crystal & space group & case & functional & remark & result \\
\hline
LiCdInSe$_{3}$(010) & Cm & t$_{film}$ = 10.5 Å & DFT-r2SCAN & - & conduction band minimum below the vacuum level 4.04 eV \\
NbMoSi & Pnma & (001) surface, 12.0 Å film & DFT-PBEsol & - & γ$_{surf}$ 2.66 J m⁻² \\
Pb$_{2}$SiGeO$_{6}$ & Fm$\bar{3}$m & - & DFT-PBEsol & - & m$_{h}$* (harmonic average over directions) 0.471 m₀; G$_{VRH}$ 120.9 GPa; aggregate Young's modulus Y (VRH) 301.9 GPa; ω$_{max}$(Γ) of the simulation cell 745.4 cm-1; mixing energy relative to PbSiO$_{3}$ and PbGeO$_{3}$ in the Pm$\bar{3}$m structure -7.025 meV per atom; Poisson's ratio (Voigt–Reuss–Hill average) 0.248 \\
Ti$_{2}$Cu$_{2}$Al$_{11}$Ga & C2/m & pair arrangement: intermediate & DFT-PBEsol & - & N(E) within ~0.4 eV of E$_{F}$ 0.365 states/eV per atom \\
Pt$_{2}$AuSn$_{4}$ & - & slab cut parallel to the (0001) plane, film thickness ~9 Å, plane indexed on the ordered lattice, Al replacing the outermost Sn atoms & DFT-r2SCAN & - & work function φ 4.52 eV \\
Zr3IrN & Cmcm & - & r²SCAN+SOC & - & N(E) within ~0.4 eV of E$_{F}$ 0.537 states/eV per atom \\
Li$_{3}$BaTa$_{4}$O$_{12}$ & Im$\bar{3}$ & neutral antisite tantalum on the lithium sublattice (Ta$_\text{Li}$), 40-atom cell, chemical potentials of the pure elements & TM & doubtful: it includes the strain energy of another functional's geometry & E$_{f}$ 4.56 eV \\
NbMoN(110) & P4/nmm & t$_{film}$ = 8.7 Å & DFT-r2SCAN & - & N(E) within ~0.2 eV of E$_{F}$ 0.435 states/eV per atom \\